Calculated properties

Ti3Pt [Pm-3n] (P = 4.5 GPa) was studied in rVV10 (remark: without LO-TO splitting), where its ω_max(Γ) equals 323 cm⁻¹. Within PBEsol, Ba3As2 [P-3m1] is found to have an average volume per atom of 37 Å³ per atom. chalcopyrite MgSiP2 [I-42d] (in the unit cell of CdSiP2) was studied in r2SCAN, where its mean nearest-neighbor separation equals 2.338 Å and its mean bond length between the Mg site and its 4 nearest neighbours equals 2.554 Å. Within r2SCAN, Hf2PbC [P63/mmc] (+0.75% biaxial strain in the (0001) plane) is found to have an average volume per atom of 18 Å³ per atom.